First-principles data

PBE gives CoPtCu6 [P4/mmm] (remark: doubtful) a density of states within about 0.4 eV of the Fermi energy of 0.728 states/eV per atom and a near-EF spin polarization of -53.64 %.
r2SCAN predicts that an Al_Ti center (site 2 of 2) in HfZrTi₂O₈ [Imm2, #44] (doped with 25% aluminum) (remark: doubtful: the moment doesn't fit the electron count, so bands are partly filled on this k-mesh) has a total magnetization of the cell of 0.777 Bohr magnetons and a highest spin magnetic moment among all atomic sites of 0.122 Bohr magnetons.
PBE+D3(BJ) gives IrAsI [P3m1, #156] a density of states within about 0.2 eV of the Fermi energy of 0.452 states/eV per atom, an average Fermi velocity of 5.602 10⁵ m/s, a modulus of rigidity (Hill average) of 28.88 GPa, a Hill-averaged Young's modulus of 75.37 GPa, a c11 of 142.9 GPa and a c12 of 56.13 GPa.
r²SCANh gives K₂AgBi [Cmcm, #63] a calculated widest gap in the density of states around EF of 1.443 eV and a calculated HOMO-LUMO gap of 1.443 eV.
HSE06@PBE predicts that a sheet of W2S3Se [Pm] (2 layers) has a calculated bandgap energy of 1.76 eV.
PBE predicts that GaAlP₂ [P-4m2, #115] has a V/N of 20.9 Å³ per atom.
optB86b-vdW predicts that NbW₂S₆ [Cm, #8] (remark: doubtful: it includes the strain energy of another functional's geometry) has a formation enthalpy of -1.07 eV/atom.
PBE+D3(BJ) predicts that a Cd_Al center in InAlO₃ [R32, #155] (doped with 25% cadmium) has a calculated widest gap in the density of states around EF of 1.856 eV and a calculated HOMO-LUMO gap of 0.000 eV.
r2SCAN predicts that a Te_I center in Sr₂H₃I [P-3m1, #164] (site fraction 1/4) (remark: doubtful: the moment doesn't fit the electron count, so bands are partly filled on this k-mesh) has a total magnetization of the cell of 0.555 Bohr magnetons and a highest spin magnetic moment among all atomic sites of 0.028 Bohr magnetons.
WC predicts that GeSi₅ [I-4m2, #119] has a calculated bandgap energy of 0.42 eV.
PBEsol predicts that BaSr₃Mg₂P₃Cl₃ [Cm, #8] has a direction-averaged hole mass mh (harmonic mean) of 1.092 m_e.
PBEsol predicts that the B-ditantalum pentoxide (001) surface (t_film = 8.0 Å) has a γ_surf of 1.63 J/m².
LDA predicts that a sheet of r-BN [R3m] (3 layers) has a cleavage energy Ecl of 0.16 J/m².
PBEsol gives a neutral Hᵢ center in GeSiC₂ [P3m1, #156] (vs. pure elements, 36 atoms/cell) a formation energy of 3.05 eV.
WC predicts that the scheelite lanthanum orthoniobate (001) surface (t_film = 8.6 Å) has a γ_surf of 0.77 J/m².
TPSS gives Sn₂SSe₃ [Cm, #8] (remark: doubtful) an electron band mass of 0.34 m_e.